DFT results

PBEsol predicts that Si6C3SnGe2 (space group No. 42) has a ΔH_mix relative to Si2CSn (Fmm2) and Si2CGe (Fmm2) of -1.208 meV/atom.